DFT results

compound & symmetry & case & theory & remark & calculated band-gap energy [eV] & expt. \\
\hline
Co5In2Ni & R3m & -1% biaxial strain parallel to (10-10) & HISS & - & 0.00 & - \\
MnPt7 & I4/mmm & - & mBEEF & - & 0.00 & - \\
AuI3 & P21/c & - & HSE06+D3(BJ) & - & 0.51 & - \\
CdF2 & Pnma & +2% biaxial strain in the (010) plane & HSE06 & - & 4.90 & unstrained CdF2 (Fm-3m): band gap = 8.0 eV (approximate) \\
NiAgMn3 & Cm & - & LDA & - & 0.00 & - \\
ZrHfGaC & P3m1 & - & PBEsol & - & 0.00 & - \\
VF3 & Pm-3m & UUDD spin arrangement & PBEsol & - & 0.00 & - \\
MoMn2Al5 & I4/mmm & [100] axis strained uniaxially by -1.5% & HSEsol & - & 0.00 & - \\
C6H18SSi2 & C2/c & at 6 GPa & HSE06+D3 & - & 6.20 & - \\
AlVSe4 & P2/m & using the AlTaSe4 cell parameters & v2-sregTM & - & 0.00 & - \\
fcc Ar & - & +0.8% biaxial strain parallel to (111) & DSH & doubtful: the differences between the cells may be largely numerical noise or rounding & 14.74 & unstrained Ar (fcc, Fm-3m): band gap = 14.15 eV \\
NaS & Cmce & - & PBE0 & - & 3.67 & - \\